Crystal	Space group	System	Theory	Remark	Result
(110)-oriented BiAuSr surface	No. 216	slab thickness = 10.0 Å	HSE06 hybrid DFT	-	ionization potential 3.2 eV
Ta3NbC4	R-3m	Ti substituting for Ta (site 3 of 3), 5.56% Ti	r2SCAN meta-GGA	-	lattice constant a 3.154 Å; lattice constant c 61.86 Å; mean distance from the doped site to its 6 nearest neighbours 2.212 Å; change in volume per atom -0.314 %
(110)-oriented AlCo3 surface	No. 225	slab thickness = 5.9 Å	DFT (PBEsol)	-	net moment 1.0 μB per atom
In5Ti2Zr	No. 139	-	r2SCAN meta-GGA	-	energy of formation -0.3 eV per atom
Y2GeAs	No. 63	-	r2SCAN meta-GGA	-	lattice constant a 4.205 Å; lattice constant b 22.54 Å; lattice constant c 4.030 Å; density 5.657 g/cm³; mean distance to the nearest neighbour 2.802 Å; shortest distance between two atoms 2.781 Å
MoY6Sb2	No. 189	-	r2SCAN meta-GGA	-	density of states within about 0.2 eV of the Fermi level 0.585 states/eV per atom
MnW2B2	No. 127	neutral interstitial O atom, 30-atom supercell, referenced to the pure elements	DFT (PBEsol)	not the ground state; doubtful: the cells may be in different spin or electronic states, so their differences needn't come from the stated change	defect formation energy 0.4 eV
Ni2Nb	-	thin (001)-oriented layer, thickness: approx. 11 Å, indexing: ordered cell, substitution: W for outermost Nb	HSE06 hybrid DFT	-	calculated band gap 0.0 eV
Hf4Se	-	thin (100)-oriented layer, thickness ≈ 8 Å	DFT (PBEsol)	-	density of states within about 0.2 eV of the Fermi level 1.206 states/eV per atom
CuPt-ordered GaInSb2	-	-	r2SCAN meta-GGA	-	density of states within about 0.2 eV of the Fermi level 0.015 states/eV per atom
Ti2TaFe	P4/mmm	(110) surface, 6.3 Å film	HSE06 hybrid DFT	-	density of states within about 0.2 eV of the Fermi level 0.541 states/eV per atom
GeClBr	No. 31	substitutional Au impurity at the Ge site, 1 in every 8 substituted	PET-OMat-S (machine-learned potential)	doubtful: it includes the strain energy of another functional's geometry	substitution energy 1.6 eV
ReMo3Se8	No. 44	-	GFN1-xTB (tight binding)	doubtful: it relaxed to a cell whose proportions differ from the given one's by over 8%	density of states within about 0.4 eV of the Fermi level 0.279 states/eV per atom
Ag4TeSe5	No. 87	-	PET-OMat-S (machine-learned potential)	-	volume 22 Å³ per atom
Sc2C	No. 164	substitutional La impurity at the Sc site, 1 in every 18 substituted	r2SCAN meta-GGA	-	substitution energy 1.1 eV
Sn7Ge2Si7	No. 3	-	DFT (PBEsol)	-	density of states within about 0.4 eV of the Fermi level 0.071 states/eV per atom